First-principles data

When Zr3Te2S4 [P3m1] is calculated with r2SCAN+rVV10, the stiffness matrix element C11 is 107 GPa, the stiffness matrix element C12 is 23.0 GPa, the stiffness matrix element C13 is 9.8 GPa, the stiffness matrix element C33 is 36.5 GPa, the stiffness matrix element C44 is 9.9 GPa and the stiffness matrix element C14 is -3.3 GPa.
When CPZr₂ [R-3m] is calculated with r²SCAN, the zirconium 4d occupation number per atom is 2.9, the carbon 2p occupation number per atom is 3.3, the C 2p-band center vs. EF (occupied states) is -3.22 eV, the phosphorus 3p occupation number per atom is 3.8 and the P 3p-band center vs. EF (occupied states) is -3.58 eV.
When Ge₆La₅ [Cmmm] is calculated with r²SCAN, the volume scaling exponent of the magnetic moment is -3.15 and the bulk modulus (K) is 67.4 GPa.
When AlLa₅Sn₂ [I4/mcm] is calculated with r²SCAN, the N_5d(EF) of La in states/(eV·La atom) is 0.88, the N_4f(EF) of La in states/(eV·La atom) is 0.077, the N_3p(EF) of Al in states/(eV·Al atom) is 0.41, the N_5s(EF) of Sn in states/(eV·Sn atom) is 0.016 and the N_5p(EF) of Sn in states/(eV·Sn atom) is 0.12.
When La₆RuSb₂ [P-62m] is calculated with r2SCAN+rVV10, the DOS at EF with SOC is 0.81 per eV per atom.
We ran r²SCAN on As₂Ca₅O₁₂Si [P2₁2₁2₁] and found that its calculated bandgap is 4.5 eV.
When Ge₂LaTc₄ [Cmmm] is calculated with r²SCAN, the unscreened free-carrier plasma energy ħω_p is 2.97 eV, the lowest of the three principal unscreened plasma energies is 1.37 eV, the lowest plasmon energy is 15.05 eV, the absorptance averaged over the solar spectrum in the opaque limit is 46 %, the daylight transmission at 10 nm thickness is 15 % and the spectral width of the hyperbolic regime is 0.00 eV.
We ran r²SCAN on Ba₅FO₁₂V₃ [P6₃/m] and found that its density-of-states mass of conduction electrons is 16 m_0, its effective density of states in the conduction band at 300 K is 1.7e+21 per cm³, its ΔE to next CB is 0.00 eV, its hole effective mass is 22 m_0, its hole density-of-states effective mass is 19 m_0 and its NV (300 K) is 2e+21 per cm³.
When Ag₄BaCa₂ [Immm] is calculated with r²SCAN, the imaginary part of the interband dielectric function at 0.5 eV is 71, the imaginary part of the interband dielectric function at 0.75 eV is 38, the imaginary part of the interband dielectric function at 1 eV is 27, the imaginary part of the interband dielectric function at 1.25 eV is 29, the imaginary part of the interband dielectric function at 1.5 eV is 18 and the imaginary part of the interband dielectric function at 2 eV is 8.0.
We ran r²SCAN on SrMgRh [P4/nmm] and found that its average volume per atom is 24 Å3/atom.
When Al₃CuSc₂ [R-3m] is calculated with r²SCAN, the average net Bader charge per Sc atom is 1.40 e, the average net Bader charge per Cu atom is -1.74 e and the average net Bader charge per Al atom is -0.36 e.
We ran r²SCAN on BaPbSn [P3m1] and found that its energy above hull (E_hull) is 7 meV/atom, its energy of cohesion is 3.37 eV/atom, its mass density is 6.92 g/cm³ and its spin-orbit-corrected formation energy per atom is -0.673 eV/atom.